Crystal; Space group; Case; Theory; Remark; Surface energy [J/m2]; experimental value
TiTaSi4(110); F222; film 8.3 angstroms in thickness; GGA-PBEsol; -; 2.71; -
AuInTe2(11-20); P3m1; film 9.3 angstroms in thickness; PET-OMat-S (machine-learned potential); -; 0.11; -
LaSi2NbO8(100); I-4m2; film 3.5 angstroms in thickness; SevenNet-0 (machine-learned potential); -; 0.59; -
cubic potassium antimonide(110); -; film 11.6 angstroms in thickness; optB88-vdW; doubtful: it includes the strain energy of another functional's geometry; 0.40; -
YScInN3(110); I4mm; film 7.0 angstroms in thickness; GGA-PBE; doubtful: it includes the strain energy of another functional's geometry; 0.81; -
copper(110); -; film 7.5 angstroms in thickness; GGA-PBE; -; 1.98; Cu (Fm-3m): mean surface energy = 1.67 J/m²
InAlP2; R3m; (11-20) surface, 8.0 Å film; LDA; -; 0.86; -
SnSiC2; R3m; (11-20) surface, 5.0 Å film; PET-OMat-S (machine-learned potential); -; 1.76; -
α-ZrSi; Pnma; (001) surface, 7.9 Å film; WC; doubtful: it includes the strain energy of another functional's geometry; 2.51; -
cadmium telluride(110); -; film 11.7 angstroms in thickness; MS2; doubtful: it includes the strain energy of another functional's geometry; 0.26; -
zinc oxide(10-10); -; film 5.7 angstroms in thickness; LDA; doubtful: it includes the strain energy of another functional's geometry; 0.97; -
Y2Ni2BiSb; R3m; (11-20) surface, 4.5 Å film; r²SCAN; doubtful: it includes the strain energy of another functional's geometry; 1.19; -
trigonal Te; P3121; (0001) surface, 7.9 Å film; PET-OMat-S (machine-learned potential); -; 0.43; -
Ga2Al2PN3(110); Fmm2; film 7.2 angstroms in thickness; SevenNet-l3i5 (machine-learned potential); -; 1.38; -
InVC2(11-20); R3m; film 8.5 angstroms in thickness; PET-OMat-S (machine-learned potential); -; 1.38; -
B2 SiRu(110); -; film 8.2 angstroms in thickness; GGA-PBE; doubtful: it includes the strain energy of another functional's geometry; 1.57; -
NiCuAl3(11-20); P-3m1; film 8.1 angstroms in thickness; r²SCAN; -; 1.52; -
CoNiSi2; P21; (001) surface, 8.8 Å film; PET-OMat-S (machine-learned potential); -; 1.17; -
hexagonal ditantalum nitride(10-10); P-31m; film 18.2 angstroms in thickness; CHGNet 0.3.0 (machine-learned potential); -; 1.62; -
Ga3AlPAs3; Cm; (010) surface, 4.0 Å film; PET-OMat-S (machine-learned potential); -; 0.50; -
ZnSnAsSb(11-20); R3m; film 6.4 angstroms in thickness; BLYP; doubtful: it includes the strain energy of another functional's geometry; 0.29; -
ZrSi2-type hafnium disilicide(110); -; film 14.3 angstroms in thickness; r²SCAN; doubtful: it includes the strain energy of another functional's geometry; 1.92; -
MgGeN2; P3m1; (11-20) surface, 9.6 Å film; GGA-PBE; doubtful: it includes the strain energy of another functional's geometry; 1.01; -
TiGaSb(100); Fdd2; film 6.6 angstroms in thickness; GGA-PBEsol; -; 1.41; -
L10 NiFe; P4/mmm; (110) surface, 3.5 Å film; GGA-PBEsol; -; 2.73; -
calcium zirconium sulfide(010); Pnma; film 5.5 angstroms in thickness; PET-OMat-S+D3(BJ) (machine-learned potential); -; 1.13; -
TaWN2(11-20); P-6m2; film 4.4 angstroms in thickness; r²SCAN; doubtful: it includes the strain energy of another functional's geometry; 2.68; -
InGa2Al2Sb5; R3m; (11-20) surface, 6.7 Å film; GGA-PBE; -; 0.46; -
Pb5S4Se; Immm; (010) surface, 8.9 Å film; PET-OMat-S (machine-learned potential); -; 0.23; -
PtSeTe(11-20); P-3m1; film 3.9 angstroms in thickness; PET-OMAD-S (machine-learned potential); doubtful; 0.60; -
LaNi2Ge2(100); I4/mmm; film 6.2 angstroms in thickness; GGA-PBEsol; -; 1.50; -
TlBi2; P6/mmm; (11-20) surface, 8.6 Å film; r²SCAN; doubtful: it includes the strain energy of another functional's geometry; 0.29; -